{"formula": "V3CuAg", "sg": "Cmcm", "xc": "r²SCAN", "formation energy per atom [eV per atom]": 0.1}